Calculated properties

| formula | space group | case | method | remark | result | experiment |
|---|---|---|---|---|---|---|
| Ba1 Hf1 La2 O6 | R32 | - | MACE-MPA-0 (machine-learned potential) | - | volume 17.7 Å³/atom | - |
| NiPdGe2 | P21/m | - | SCAN | doubtful: it includes the strain energy of another functional's geometry | E_form -0.42 eV per atom | - |
| Br1 Ca1 Cs1 I2 | Pmmm | (001)-plane biaxial strain: +1% | DFT-PBEsol | - | volume 41.5 Å³/atom | - |
| ordered Sn1.5Ge0.5SiN4 | Pm | -2% [001] uniaxial strain | DFT-PBE | - | longest Ge bond length in the first coordination shell 1.878 Å; mean strain normal to the load axis 0.708 % | - |
| SnZrSe2Te2 | - | sheet | DFT-PBE | - | a-axis length 3.856 Å; lattice constant b 7.002 Å; mean nearest-neighbour distance 2.790 Å; thickness between the outermost atoms 3.751 Å; shortest Te–neighbor distance in the first coordination shell 2.916 Å; longest Te bond length in the first coordination shell 3.027 Å | - |
| FePd | R-3m | -1% biaxial strain in the (10-10) plane | DFT-PBE | - | magnetic moment 1.63 μB/atom | unstrained FePd (disordered fcc, Fm-3m): saturation moment per atom 1.5 μB (298 K, atomically disordered) |
| α-Sr2VO4 | I4/mmm | -0.75% biaxial strain in the (110) plane | PET-OMat-S (machine-learned potential) | - | strain energy 1.247 meV per atom; direction-averaged in-plane stress σ_ip (positive for tension) -1.926 GPa | - |
| Zn2Ge2C3 | R3m | - | SevenNet-l3i5 (machine-learned potential) | - | volume 12.5 Å³/atom | - |